First-principles data

crystal & space group & system & theory & remark & energy of substitution [eV] \\
\hline
ordered Hf₀.₇₅Ti₀.₂₅N & P1̄, No. 2 & zirconium on the hafnium site (Zr_Hf) (site 2 of 2), biaxial ε∥ = +1.5% in (010) ({110} in cubic indices), 1/12 substitution & revPBE & doubtful: it includes the strain energy of another functional's geometry & -0.09 \\
In2AlAs3 & I-4m2 & Ga substituting for Al, 1 in 5 & PBE & - & 0.29 \\
PbTe & Fm3̄m, No. 225 & antimony on the tellurium site (Sb_Te), substituted fraction x = 1/16 & LDA & doubtful & 1.09 \\
In₂Pt₈As & P4/mmm, No. 123 & tin on the indium site (Sn_In), substituted fraction x = 1/8 & PET-MAD-S 1.6 (machine-learned potential) & - & 0.28 \\
InSc₂N₃ & P3̄m1, No. 164 & carbon on the nitrogen site (C_N) (next to 3 In and 3 Sc), substituted fraction x = 1/12 & r²SCAN & doubtful: it includes the strain energy of another functional's geometry & 3.69 \\
GeSc₂Sb₂Te₇ & P3m1, No. 156 & iodine on the tellurium site (I_Te) (site 3 of 7), substituted fraction x = 1/21 & LDA & doubtful: it includes the strain energy of another functional's geometry & -0.57 \\
In₃AlAs₃Bi & Amm2, No. 38 & selenium on the bismuth site (Se_Bi), substituted fraction x = 1/4 & r²SCAN & - & -1.39 \\
ordered Ta₀.₅Nb₀.₅N & Imm2, No. 44 & hafnium on the tantalum site (Hf_Ta), substituted fraction x = 1/9 & SCAN & doubtful: it includes the strain energy of another functional's geometry & -0.53 \\
ordered Ta₀.₃₇₅Nb₀.₆₂₅N & Pm, No. 6 & vanadium on the niobium site (site 1 of 5), substituted fraction x = 1/10 & PBEsol & - & 0.32 \\
FeNaO₂ & C2/m, No. 12 & nickel on the iron site (Ni_Fe), substituted fraction x = 1/8 & PBE & doubtful & 1.26 \\
ordered Al₀.₅In₀.₅N & Cm, No. 8 & arsenic on the nitrogen site (As_N) (site 4 of 4), substituted fraction x = 1/16 & PET-MAD-S 1.6 (machine-learned potential) & - & 3.09 \\
Ti2WMoSi4 & Pmm2 & Zr substituting for Ti (next to 4 Mo, 6 Si and 2 Ti), 1 in 8 & r²SCAN & doubtful: it includes the strain energy of another functional's geometry & 0.49 \\